Simulation summary

crystal	symmetry	case	theory	remark	result
organosilicate glass (SiCOH) with one methyl group to three Si (modelled as Si30C10O55H30)	-	one Cl2 molecule, at one cell's bottleneck, centred 0.96 Å from the nearest atom of the undisturbed glass, closest contact Cl to H 2.58 Å	PBE0-D3(BJ) on r²SCAN+rVV10 geometries	not checked against measurements; the glass is a bond-switching model; a lower path may be missing	activation energy of permeability (peak of the lowest-barrier path across the glass, gas-phase reference) 0.46 eV; overall diffusion barrier along the optimal minimum-energy path (MEP) through the glass, referenced to the lowest-energy site 1.03 eV
gas-phase reaction Al(C2H5)2(hfac) → AlH(C2H5)(hfac) + C2H4	-	hfac: hexafluoroacetylacetonate	transition-state theory on CCSD(T)//PBE0-D3(BJ) with Lindemann falloff	the same calculation in ωB97M-V missed its lab check on main-group rates	log10(k/s⁻¹) at 300 °C and 100 Pa N2 -7.1
Mo	Im-3m	Si on Mo's site at the 1/2⟨111⟩ edge dislocation, Burgers vector 1/2⟨111⟩, line along ⟨112⟩, glide plane (110), one defect per 7.7 Å of line	RPBE on PBEsol geometries	the same calculation in r2SCAN missed its lab check in other metals	binding energy to the dislocation (positive = attractive) 1.05 eV
gas-phase dissociation Sn(OtBu)2 → Sn(OtBu) + OtBu	-	-	B2GP-PLYP-D3(BJ)//ωB97X-D3(BJ)	not checked against measurements	bond cleavage energy at 0 K 3.68 eV